Calculations on CaLaSe$_{2}$ (space group #166) with HSE06 yield an electronic DOS in a window of about ±0.2 eV centered on the Fermi energy of 0.345 states/eV per atom and a ⟨v$_{F}$⟩ of 6.560 10⁵ m/s. Calculations on Sc3SbBi2 (space group P-3m1) with r²SCAN yield an electronic DOS in a window of about ±0.2 eV centered on the Fermi energy of 0.157 states/eV per atom. With HSE06, we obtain for tetragonal Mn₂YGeSi (space group I4mm, tetragonal) an electronic DOS in a window of about ±0.2 eV centered on the Fermi energy of 0.239 states/eV per atom, a spin polarization P close to the Fermi level of -29.22 % and a largest local spin magnetic moment μ$_{spin}$ of 3.996 Bohr magnetons. Calculations on NiCoO$_{2}$ (space group #166) with PBEsol+SOC yield an electronic DOS in a window of about ±0.2 eV centered on the Fermi energy of 0.552 states/eV per atom. With PBEsol, we obtain for NbPd$_{2}$ (space group #71) (at 6 GPa) an electronic DOS in a window of about ±0.2 eV centered on the Fermi energy of 0.588 states/eV per atom and a ⟨v$_{F}$⟩ of 5.781 10⁵ m/s. Calculations on SnCGeSi$_{5}$ (space group #25) (+4.5% shear strain between [001] and [010]) with r2SCAN+D3(BJ) yield an electronic DOS in a window of about ±0.2 eV centered on the Fermi energy of 0.063 states/eV per atom. With HSE06, we obtain for TaNbN (space group #157) an electronic DOS in a window of about ±0.2 eV centered on the Fermi energy of 0.279 states/eV per atom. With PBEsol, we obtain for ZrCoNiSi$_{2}$ (space group #119) an electronic DOS in a window of about ±0.2 eV centered on the Fermi energy of 0.700 states/eV per atom, a spin polarization P close to the Fermi level of 11.67 %, a polycrystalline shear modulus in the Voigt-Reuss-Hill approximation of 91.02 GPa, a Hill Young's modulus E$_{H}$ of 233.6 GPa, an elastic constant C$_{11}$ of 267.0 GPa and an elastic constant C$_{12}$ of 89.39 GPa.